Computed values

[rev-vdW-DF2] solid Cr(C8H10)(CO)3 (C8H10 has SMILES Cc1cccc(C)c1), P21/m molecular crystal with 2 formula units in the primitive unit cell: mean Cr-C bond length = 2.095 Å, shortest non-bonded C...H distance between molecules = 2.58 Å, shortest non-bonded O...H distance between molecules = 2.34 Å, shortest non-bonded O...C distance between molecules = 3.19 Å, shortest non-bonded Cr...C distance between molecules = 4.18 Å
[rev-vdW-DF2] bulk solid Cr(C₆H₆)₂, molecular crystal, space group Pa-3, 4 formula units per primitive cell: mean Cr-C bond length = 2.133 Å, shortest non-bonded C...H distance between molecules = 2.77 Å, nearest H–H distance between neighbouring molecules = 2.31 Å, nearest C–C distance between neighbouring molecules = 3.76 Å